DFT results

[r2SCAN+D3(BJ)-ATM] monoclinic Al3BaCu6Sr2 (C2/m) (remark: doubtful: the k-mesh, or the interpolation on it, may be too coarse): density of states within about 0.4 eV of the Fermi level = 0.514 states/eV per atom
[r2SCAN] PbSnSSe (C2/m): lattice constant a = 14.09 Å, lattice constant b = 4.240 Å, lattice constant c = 7.334 Å, density = 6.726 g/cm³, mean distance to the nearest neighbour = 2.964 Å, β of the conventional cell = 99.91 °
[mTASK] orthorhombic AlNbRu3Ti (Amm2): density of states within about 0.2 eV of the Fermi level = 0.149 states/eV per atom
[PBEsol] orthorhombic AlInN2 (Pmn21), +1.6% uniaxial deformation along [010]: energy relative to the unstrained cell = 2.268 meV/atom, uniaxial stress, positive in tension = 3.737 GPa